Calculated properties

[r2SCAN] intermetallic TiVMoRh (P4mm, #99): principal component of the electric field gradient at the rhodium site = -7.20 ×10²¹ V/m², Rh quadrupolar asymmetry parameter ηQ = 0.00
[r2SCAN] dysprosium rhodium silicide (Dy2RhSi3) (P6_3/mmc, #194): bulk modulus = 115 GPa
[r2SCAN] LaSiB (P-6m2, #187): formation energy = -0.6 eV atom⁻¹
[r2SCAN] CaCuScSeS2 (Cmcm, #63): valence-band separation Ev1 − Ev2 = 0.00 eV
[r2SCAN+U] ZnCrP2O7 (P-1, #2): calculated Eg (direct) = 2.42 eV
[r2SCAN] rhodium iridium boride (Rh3IrB3) (R-3, #148): volume-normalized absorption cross section of a small nanosphere in water (400–700 nm) = 15 μm²/μm³, volume-normalized absorption cross section of a small nanosphere in water (700–1350 nm) = 5.9 μm²/μm³
[r2SCAN] potassium cobalt rhodium selenide (K3CoRh2Se6) (C2/m, #12): electron DOS mass mde = 1.4 m_e, 300 K effective density of conduction-band states NC = 4.4e+19 cm⁻³, splitting between the lowest and second-lowest conduction bands = 0.18 eV, hole effective mass mp* = 1.7 m_e, valence band DOS mass = 6.6 m_e, effective DOS Nv (T = 300 K) = 4.2e+20 cm⁻³
[r2SCAN] strontium platinum oxide (Sr2Pt7O18) (P-1, #2): principal component of the electric field gradient at the strontium site = -3.52 ×10²¹ V/m², Sr quadrupolar asymmetry parameter ηQ = 0.96, modulus of the strontium nuclear quadrupole coupling e²Qq/h = 25.9 MHz, highest ν_NQR(Sr) = 3.98 MHz